First-principles data

compound & space group & theory & Sommerfeld coefficient γ [mJ/(mol K²)] \\
\hline
PtRa$_{2}$ & P6$_{3}$mc, #186 & PBEsol with the coupling to phonons & 3.09 \\
CaN2 & I4/mmm & PBEsol with the coupling to phonons & 4.14 \\
Ga$_{5}$Sr$_{5}$Si$_{3}$H$_{2}$ & R3m, #160 & PBEsol with the coupling to phonons & 18.98 \\
TcNb$_{3}$H$_{8}$ & Pm$\bar{3}$m, #221 & PBEsol with the coupling to phonons & 11.85 \\
BeSb2 & P-3m1 & PBEsol with the coupling to phonons & 1.74 \\
LaCd2 & P6/mmm & PBEsol with the coupling to phonons & 8.92 \\
MgAgSb & F-43m & PBEsol with the coupling to phonons & 1.36 \\
RhLi$_{2}$Si & F$\bar{4}$3m, #216 & PBEsol with the coupling to phonons & 5.06 \\
AlCu$_{3}$S$_{4}$ & P$\bar{4}$3m, #215 & PBEsol with the coupling to phonons & 17.82 \\
La2NBr & P63/mmc & PBEsol with the coupling to phonons & 2.38 \\
IrHfSi & Pnma, #62 & PBEsol with the coupling to phonons & 7.44 \\
La3GaO & Pm-3m & PBEsol with the coupling to phonons & 8.99 \\